Formula & Space group & Theory & Stoner factor (maximum value) \\
\hline
HfRuP & P$\bar{6}$2m & linear response in LDA & 0.41 \\